Crystal & Symmetry & Method & Calculated electronic band gap [eV] \\
\hline
GdY3COCl4 & P3m1 & hybrid DFT (HSE06) & 0.17 \\